DFT results

| compound | system | method | remark | ionisation energy [eV] |
|---|---|---|---|---|
| AsSbSeTe₂ | 2D sheet | r2SCAN | doubtful | 5.65 |
| GeO | sheet | PBE | - | 5.47 |
| GaS | 2D sheet, uniaxially strained in-plane by +1.6%, normal to a shortest lattice vector | HSE06@PBE | - | 6.73 |
| ordered W₀.₅Mo₀.₅O₃ | 2D sheet | SCAN | doubtful | 9.17 |